r2SCAN+rVV10 gives antimony phosphide (SbP) (P2/m) (remark: with spin-orbit coupling) an E_compound − E_competing phases of 71 meV/atom.

r2SCAN+rVV10 gives Cd2BeTe3 (Cmc2_1) an E_compound − E_competing phases of 13 meV/atom.

r²SCAN predicts that ThZrSb (P4/nmm) has an E_compound − E_competing phases of -43 meV/atom and a D(E_F) of 0.59 per eV per atom.

r²SCAN gives cubic double perovskite Sr2AlSbO6 an E_compound − E_competing phases of -28 meV/atom.

r²SCAN predicts that CaEr3Ir7Si7 (P4/nmm) has an E_compound − E_competing phases of 8 meV/atom.

r²SCAN predicts that TiNb2Co2NiSi3 (Pnma) has an E_compound − E_competing phases of 5 meV/atom and a D(E_F) of 0.28 per eV per atom.

r²SCAN gives Ta2VCo3 (P6_3/mmc) an E_compound − E_competing phases of 17 meV/atom and a D(E_F) of 0.86 per eV per atom.

r²SCAN gives KZr10O2N9 (P-3m1) an E_compound − E_competing phases of 32 meV/atom and a D(E_F) of 0.18 per eV per atom.

r²SCAN gives LiP3H2 (Pna21) an E_compound − E_competing phases of 26 meV/atom.

r2SCAN+U predicts that KBaPbF5 (P3m1) (remark: with spin-orbit coupling) has an E_compound − E_competing phases of 53 meV/atom.

r²SCAN gives KTl3UO5 (Cm) an E_compound − E_competing phases of 30 meV/atom.

r2SCAN+U predicts that CaFeMoSb2(PO4)6 (R3) has an E_compound − E_competing phases of -1 meV/atom.

r²SCAN predicts that Ni4In2RhRuO12 (R3) has an E_compound − E_competing phases of 66 meV/atom and a cohesive energy of 4.70 eV per atom.

r²SCAN gives CsPdCu4AuP2 (P4/mmm) an E_compound − E_competing phases of 26 meV/atom.

r²SCAN gives Pb8Zr6TaMoO24 (R3) (remark: with spin-orbit coupling) an E_compound − E_competing phases of 86 meV/atom.

r²SCAN predicts that Ba2Zn(BO3)2 (C2/m) has an E_compound − E_competing phases of 19 meV/atom.

HSE06 predicts that AgBiOTe (P4/nmm) (remark: with spin-orbit coupling) has an E_compound − E_competing phases of 41 meV/atom.

r²SCAN gives GdMg11FeSi11O36 (Pm) an E_compound − E_competing phases of 267 meV/atom.

r²SCAN gives Cs3Na2Ti8O18 (C2/m) an E_compound − E_competing phases of 29 meV/atom and a D(E_F) of 0.13 per eV per atom.

r2SCAN+U predicts that CdVO3 (P2_1/c) has an E_compound − E_competing phases of 51 meV/atom.

r²SCAN predicts that Ba24Zr3RuO31S (P4mm) has an E_compound − E_competing phases of 78 meV/atom.

r²SCAN gives Ru2Ir2Si3P (P2_1/c) an E_compound − E_competing phases of 36 meV/atom, a cohesive energy of 6.19 eV per atom and a D(E_F) of 0.18 per eV per atom.

r2SCAN+U gives Y6WMo5O18 (P21) (remark: with spin-orbit coupling) an E_compound − E_competing phases of 41 meV/atom.

r2SCAN+U predicts that LiMn2FeO6 (C2/m) has an E_compound − E_competing phases of 68 meV/atom.